- Ba$_8$Zn$_9$Al$_2$Si$_{35}$ (R3, rhombohedral): DFT (r2SCAN) E$_{compound}$ − E$_{competing}$ phases 16 meV/atom, electronic density of states at the Fermi level N(E$_F$) 0.27 per eV per atom
- AgI (Fm-3m): HSE06+D3 net magnetization 0.00 μB/atom
- HfSe2S (P21/m), (10-2) surface: r2SCAN+rVV10 specific surface energy 0.29 J/m^2
- (12$\bar{3}$0)-oriented Li$_6$Zn$_4$Si$_3$O$_{13}$ surface (P6$_3$, hexagonal): DFT (r2SCAN) specific surface energy 0.95 J/m^2
- (100)-oriented Nb$_4$Co$_3$NiSn$_4$ surface (P$\bar{4}$3m, cubic), NM calculation: DFT (r2SCAN) specific surface energy 2.15 J/m^2
- (01$\bar{1}$2)-oriented yttrium oxide surface (R$\bar{3}$c, rhombohedral): the study of adsorption in HSE06 (starting from r2SCAN's structures) hybrid-DFT (HSE06) adsorption energy for *H 0.86 eV
- Sc$_2$Mn$_3$Ge (Ama2, orthorhombic): DFT (r2SCAN) atomic volume 16.8 A^3/atom
- RhAsSe (P2$_1$3, cubic): r2SCAN+rVV10 heat of formation -0.68 eV atom⁻¹
- (0001)-oriented Th$_8$Zn$_5$Ga$_3$Si$_{10}$ surface (P3m1, trigonal): DFT (r2SCAN) specific surface energy 0.69 J/m^2
- ordered Ni$_2$Ge$_{0.5}$Si$_{0.5}$ (Pnma, orthorhombic), carbon in an interstitial position (C$_{i}$): DFT (r2SCAN) binding energy E$_b$ of one inserted C atom -2.82 eV, excess volume of the cell with one added C atom over the pristine cell 1.4 Å³, net cell magnetic moment change ΔM for one added C atom 0.00 μ_B
- Hg3Cd4O6(OH)Cl (P2/m), (001) surface: band alignment in G0W0 (on r2SCAN's bands) (remark: the crystal distorts in a learned potential) G0W0 ionization potential 7.44 eV, E$_{vac}$ − E$_{CBM}$ (G0W0, most stable face) 5.03 eV
- B$_{18}$C$_5$N$_{17}$ (I$\bar{4}$, tetragonal): DFT-PBEsol bulk elastic modulus 382 GPa
- ordered inverse spinel magnesium orthostannate (P4$_1$22, tetragonal): hybrid DFT (HSE06) calculated VBM–CBM gap 4.81 eV
- RbFeO$_3$ (Pnma, orthorhombic): DFT (r2SCAN) net magnetization 0.00 μB/atom
- (103)-oriented YCo$_2$Si$_2$ surface (I4/mmm, tetragonal), NM calculation: DFT (r2SCAN) specific surface energy 1.93 J/m^2
- spinel nickel cobalt sulfide: DFT (r2SCAN) heat of formation -0.54 eV atom⁻¹
- MgZnO2 (P4/mmm): hybrid DFT (HSE06) calculated VBM–CBM gap 3.51 eV; vs experiment: Mg0.5Zn0.5O (alloy): band gap = 4.5 eV (film, metastable solid solution)
- Y$_5$W$_2$O$_{12}$ (C2/m, monoclinic): r2SCAN+U (on a learned potential's structures, which DFT didn't relax again where its forces were small, with any size correction from that potential's own relaxations) (remark: here with no correction for the supercell's size) activation barrier for oxygen vacancy migration in three dimensions 1.95 eV
- Lu2V2Si3O12 (I41/acd): r2SCAN+U+rVV10 bulk elastic modulus 172 GPa
- In$_4$Ga$_8$O$_{15}$(AsO$_4$)$_2$ (P321, trigonal): r2SCAN+rVV10 bulk elastic modulus 133 GPa
- NaHfOBr$_3$ (Cmmm, orthorhombic): DFT (r2SCAN) density 4.67 g cm⁻³, cohesive energy (E$_{coh}$) 4.48 eV atom⁻¹
- Zr$_3$C$_2$Bi$_2$ (R$\bar{3}$m, rhombohedral): DFT (r2SCAN) heat of formation -0.79 eV atom⁻¹
- Mg11Ni24SnO36 (Cmmm): r2SCAN+U largest site-resolved magnetic moment 1.67 μ_B, J$_s$ 0.00 T, ferromagnetic stabilization energy relative to the lowest competing magnetic order -75 meV per magnetic atom
- Ti$_3$C$_2$As (P6$_3$/mmc, hexagonal): DFT-PBEsol density 5.65 g cm⁻³, E$_{compound}$ − E$_{competing}$ phases -12 meV/atom, electronic density of states at the Fermi level N(E$_F$) 0.59 per eV per atom